Calculated properties

HSE06 with spin-orbit coupling predicts that trigonal ScCuCdP₂ (space group P3m1) has an excess of the least direct gap over the band gap by HSE06 with spin-orbit coupling of 1.07 eV and a narrowing of HSE06's band gap by spin-orbit coupling of 0.00 eV.
HSE06 with spin-orbit coupling predicts that monoclinic AgBi₂S₃Br (space group P2₁/m) has an excess of the least direct gap over the band gap by HSE06 with spin-orbit coupling of 0.25 eV and a narrowing of HSE06's band gap by spin-orbit coupling of 0.65 eV.
HSE06 with spin-orbit coupling gives orthorhombic InSnSeCl (space group Pmn2₁) an excess of the least direct gap over the band gap by HSE06 with spin-orbit coupling of 0.23 eV and a narrowing of HSE06's band gap by spin-orbit coupling of 0.04 eV.
HSE06 with spin-orbit coupling predicts that Ag2BrCl (space group Amm2) has an excess of the least direct gap over the band gap by HSE06 with spin-orbit coupling of 0.45 eV and a narrowing of HSE06's band gap by spin-orbit coupling of 0.04 eV.
HSE06 with spin-orbit coupling predicts that tetragonal KAg₂VS₄ (space group I4̄2m) has an excess of the least direct gap over the band gap by HSE06 with spin-orbit coupling of 0.00 eV and a narrowing of HSE06's band gap by spin-orbit coupling of 0.00 eV.
HSE06 with spin-orbit coupling predicts that AgSb2Se3Cl (space group C2/m) has an excess of the least direct gap over the band gap by HSE06 with spin-orbit coupling of 0.20 eV and a narrowing of HSE06's band gap by spin-orbit coupling of 0.04 eV.
HSE06 with spin-orbit coupling gives NaNbSe2 (space group P63/mmc) an excess of the least direct gap over the band gap by HSE06 with spin-orbit coupling of 0.44 eV and a narrowing of HSE06's band gap by spin-orbit coupling of 0.01 eV.
HSE06 with spin-orbit coupling predicts that orthorhombic Rb₂AuP (space group Cmcm) has an excess of the least direct gap over the band gap by HSE06 with spin-orbit coupling of 0.00 eV and a narrowing of HSE06's band gap by spin-orbit coupling of 0.07 eV.